DFT results

[DFT (PBEsol)] Ag1 In1 Ti1 (P6_3/mmc, #194): bulk modulus K = 112 GPa
[DFT (PBEsol)] Al1 Ga2 N2 P1 (P3m1, #156): bulk modulus K = 129 GPa
[hybrid DFT (HSE06)] Al3 Cu1 Y2 (Cm, #8): bulk modulus K = 78 GPa
[hybrid DFT (HSE06)] As2 B2 Ga1 Sb1 (P3m1, #156): bulk modulus K = 99 GPa
[DFT (PBEsol)] Cu1 In1 La1 (P6_3/mmc, #194): bulk modulus K = 57 GPa
[DFT (PBEsol)] Br6 Mn1 Pt1 (R-3, #148): bulk modulus K = 31 GPa
[PET-OMat-S (machine-learned potential)] As2 C2 Ti3 W1 (P3m1, #156): bulk modulus K = 182 GPa
[DFT-LDA] KCdCl2Br (P4/mmm): bulk modulus K = 37 GPa
[CHGNet 0.3.0 (machine-learned potential)] Ba3 Mn2 O5 (Immm, #71) (remark: not the ground state; doubtful: it relaxed to a cell whose proportions differ from the given one's by over 8%): bulk modulus K = 68 GPa
[rVV10] I2 O2 Pb2 Sr1 (C2/m, #12): bulk modulus K = 28 GPa
[PET-OMat-S (machine-learned potential)] B1 Ga1 Hf1 Ti2 (P4/mmm, #123): bulk modulus K = 129 GPa
[hybrid DFT (HSE06)] Ag1 Y4 Zn1 (P4/mmm, #123): bulk modulus K = 52 GPa